Compound & Case & Method & Remark & Molecular adsorption energy (negative if bound) [eV] \\
\hline
clean W(110) surface & HfCl4 adsorbed on a full inhibitor layer of 1,3-diisopropylimidazol-2-ylidene (bound by IiPr → C9H15N2* + ½ H2; 1.3 per nm²), less one molecule per cell,, supercell area of 1.48 nm² & r2SCAN+rVV10 & not checked against measurements & -3.27 \\